DFT results

Sn-on-Ga substitutional defect near the amorphous Al<sub>2</sub>O<sub>3</sub>/amorphous InGa<sub>3</sub>Zn<sub>2</sub>O<sub>8</sub> heterointerface, 0.7 angstroms inside the InGa<sub>3</sub>Zn<sub>2</sub>O<sub>8</sub> (amorphous) from interface 1
functional: TASK
remark: one site in one model; a metastable level in HSE06; the glass itself may hold the carrier; the same calculation in HSE06 missed its lab check
(+1/0) charge transition level above the VBM of amorphous InGa<sub>3</sub>Zn<sub>2</sub>O<sub>8</sub>: 2.57 eV